At the MACE-MPA-0 (machine-learned potential) level, Ta2TiO6(001) surface (P42/mnm) (4.4 Å film) shows a surface energy σ of 1.67 J/m².
According to WC, FeCo5Ni2(100) surface (I4/mmm) (5.2 Å film) (remark: doubtful: it includes the strain energy of another functional's geometry) has a surface energy σ of 3.22 J/m².
At the r²SCAN+SOC level, TaWSi4(110) surface (P4/mmm) (6.8 Å film) shows a surface energy σ of 2.38 J/m².
At the PET-OMAD-S (machine-learned potential) level, Ba2Ag3In6(10-10) surface (P-62m) (7.4 Å film) shows a surface energy σ of 0.65 J/m².
At the DFT-LDA level, In2AlP3(110) surface (Cmc21) (11.9 Å film) (remark: doubtful: it includes the strain energy of another functional's geometry) shows a surface energy σ of 0.76 J/m².
At the EAM (force field) level, the (001) surface of Fe6Pt5Ni (Immm) (5.6 Å film) shows a surface energy σ of 2.69 J/m².
At the HSE12 level, the (101) surface of Sc4Zn (I4/mmm) (6.4 Å film) (remark: doubtful: it includes the strain energy of another functional's geometry) shows a surface energy σ of 1.35 J/m².
According to r2SCAN meta-GGA, Tl3ClBr2(010) surface (Immm) (13.0 Å film) has a surface energy σ of 0.08 J/m².
At the HSEsol level, MgSc2Zn(110) surface (P4mm) (6.6 Å film) (remark: doubtful: it includes the strain energy of another functional's geometry) shows a surface energy σ of 1.15 J/m².
At the r2SCAN meta-GGA level, the (100) surface of MoPd3 (I4/mmm) (7.7 Å film) shows a surface energy σ of 2.19 J/m².
At the DFT-LDA level, Na2CdTiO4(100) surface (I-4) (5.1 Å film) (remark: doubtful: it includes the strain energy of another functional's geometry) shows a surface energy σ of 0.81 J/m².
At the DFT-LDA level, Cd2HgTe3(110) surface (Cmc21) (13.8 Å film) (remark: doubtful: it includes the strain energy of another functional's geometry) shows a surface energy σ of 0.26 J/m².
At the rMS-RPBEl level, CaRu4Sn6(001) surface (I-42m) (9.8 Å film) (remark: doubtful: it includes the strain energy of another functional's geometry) shows a surface energy σ of 1.40 J/m².
At the r2SCAN meta-GGA level, Mg3WRh4(100) surface (I4/mmm) (6.5 Å film) shows a surface energy σ of 1.94 J/m².
According to PET-OMAD-S (machine-learned potential), ZrTiSn(100) surface (P4/nmm) (9.9 Å film) has a surface energy σ of 1.86 J/m².
According to r2SCAN meta-GGA, Pd2AuIn2(100) surface (P4/mbm) (7.4 Å film) has a surface energy σ of 1.15 J/m².
According to r2SCAN meta-GGA, Zn2ZrF8(001) surface (C2/m) (4.3 Å film) has a surface energy σ of 0.25 J/m².
According to HSE06 hybrid DFT, the (001) surface of RhAg8 (I4/mmm) (6.1 Å film) (remark: doubtful: it includes the strain energy of another functional's geometry) has a surface energy σ of 0.97 J/m².
At the DFT-LDA level, the (311) surface of VIr3 (Pm-3m) (3.4 Å film) (remark: doubtful: it includes the strain energy of another functional's geometry) shows a surface energy σ of 3.99 J/m².
At the BEEF-vdW level, the (010) surface of La3Ni3Ge2 (Cmcm) (10.3 Å film) (remark: doubtful: it includes the strain energy of another functional's geometry) shows a surface energy σ of 0.89 J/m².
According to r2SCAN meta-GGA, the (010) surface of NbPdSi (Pnma) (3.7 Å film) has a surface energy σ of 2.18 J/m².
According to PET-OMat-S (machine-learned potential), CoFe(110) surface (Pm-3m) (5.9 Å film) has a surface energy σ of 2.35 J/m².
According to HSE06 hybrid DFT, AgSnBi(100) surface (I4mm) (5.0 Å film) (remark: doubtful: it includes the strain energy of another functional's geometry) has a surface energy σ of 0.43 J/m².
According to GGA-PBEsol, the (11-20) surface of Hf4AuC2P (P-6m2) (8.3 Å film) has a surface energy σ of 2.30 J/m².
According to DFT-LDA, HfPdNiAl(11-20) surface (P-6m2) (4.1 Å film) (remark: doubtful: it includes the strain energy of another functional's geometry) has a surface energy σ of 2.28 J/m².
At the r2SCAN meta-GGA level, KNa2P(010) surface (Pmmn) (9.6 Å film) shows a surface energy σ of 0.35 J/m².
According to AM05, Sc2RuCo(110) surface (Fm-3m) (11.0 Å film) (remark: doubtful: it includes the strain energy of another functional's geometry) has a surface energy σ of 2.19 J/m².
According to HSE06 hybrid DFT, MoNiB2(001) surface (Pnma) (13.4 Å film) (remark: doubtful: it includes the strain energy of another functional's geometry) has a surface energy σ of 2.21 J/m².
According to HSE12s, V2Ru(10-11) surface (P-3m1) (10.7 Å film) (remark: doubtful: it includes the strain energy of another functional's geometry) has a surface energy σ of 3.22 J/m².
At the HISS level, Ge5Si4C(11-20) surface (R3m) (7.6 Å film) (remark: doubtful: it includes the strain energy of another functional's geometry) shows a surface energy σ of 1.11 J/m².
At the EAM (force field) level, the (0001) surface of D019 Co3Pt (P63/mmc) (8.2 Å film) shows a surface energy σ of 2.31 J/m².
At the SevenNet-0 (machine-learned potential) level, the (110) surface of TaNbMoMn (F-43m) (8.8 Å film) shows a surface energy σ of 2.45 J/m².